Simulation summary

| Compound | System | Method | Remark | Atomic spin population (Voronoi partitioning) [electrons] |
|---|---|---|---|---|
| diamond cubic Si | Tcᵢ defect, charge 0, spin 1/2, about D2d symmetry, nucleus: Si with 4 Si at 2.36 Å, 5.93 Å from the atom with the most spin, mean of 8 alike | r2SCAN on HSE06 geometries | sensitive to the k-mesh | 0.007 |